First-principles data

Compound & System & Theory & Mean length of the bonds between Ag and ligand O [Å] & Mean Ag–O(water) bond distance [Å] & Total number of HBs donated to the outer solvating waters & Number of hydrogen bonds accepted from outer-sphere water molecules \\
\hline
aqueous [Ag(NO3)(H2O)3] & tetrahedral, singlet, ligand bound by 1 O; ligand, in any protonation state: nitrate & B3LYP-D4/C-PCM with 12 explicit outer waters & 2.347 & 2.440 & 6 & 6 \\